DFT results

formula, system, functional, remark, isotropic ²⁹Si hyperfine coupling a [MHz], axial ²⁹Si hyperfine coupling b (A∥ = a + 2b) [MHz]
c-silicon, "C interstitial next to the O interstitial, charge +1, spin 1/2, about Cs symmetry, nucleus: Si with 4 Si at 2.33 to 2.36 Å, 5.15 Å from the atom with the most spin, mean of 2 alike", DD-PBE0 on HSE06 geometries, sensitive to the k-mesh; the isotropic part lacks core polarization, -12.1, -2.03